Simulation summary

- monoclinic KNdGeS₄ in No. 4: r2SCAN+rVV10 and r2SCAN largest thickness-shear coupling k² 2.1 %, largest thin-film piezoelectric coefficient e31,f 0.22 C m⁻², max. energy harvesting FoM 0.64 GPa
- triclinic C₅H₈LiNO₄ in No. 1: r2SCAN+rVV10 and r2SCAN largest thickness-shear coupling k² 6.9 %, largest thin-film piezoelectric coefficient e31,f 0.35 C m⁻², max. energy harvesting FoM 3.0 GPa
- tetragonal strontium lanthanum molybdenum oxide (SrLaMo₂O₈) in No. 82: r2SCAN+U and HSE06 largest thickness-shear coupling k² 1.2 %, largest thin-film piezoelectric coefficient e31,f 0.38 C m⁻², max. energy harvesting FoM 1.3 GPa
- trigonal BaSrZn₂O₂Te₂ in No. 156: r²SCAN largest thickness-shear coupling k² 3.8 %, largest thin-film piezoelectric coefficient e31,f 0.28 C m⁻², max. energy harvesting FoM 0.79 GPa